crystal  symmetry  method  result
Co2RhSi2  P4/mbm  r2SCAN  Bader volume averaged over Co sites 10.8 Å^3; Bader volume averaged over Rh sites 15.0 Å^3; Bader volume averaged over Si sites 10.0 Å^3
Ga2La3Si4  C2/m  r2SCAN  Bader volume averaged over La sites 23.2 Å^3; Bader volume averaged over Ga sites 20.6 Å^3; Bader volume averaged over Si sites 22.5 Å^3
Co4La3Si4  Immm  r2SCAN  Bader volume averaged over La sites 20.9 Å^3; Bader volume averaged over Co sites 16.0 Å^3; Bader volume averaged over Si sites 18.7 Å^3
starovaite (Cu5KO13V3)  -  r²SCAN+U  Bader volume averaged over K sites 18.5 Å^3; Bader volume averaged over Cu sites 9.5 Å^3; Bader volume averaged over V sites 7.5 Å^3; Bader volume averaged over O sites 13.6 Å^3